F-terminated m-HfO2(-111) (18.3 F nm⁻²), Si atom (bonded to 4 F) of intact adsorbed SiF4, θ = 0.76 nm⁻²; r2SCAN+rVV10 (remark: the surface is metastable, as it has a lower form); shortest bond length Si-F 1.55 Å; longest bond length Si-F 1.59 Å; height above the adsorbate-free surface's top heavy atom 1.6 Å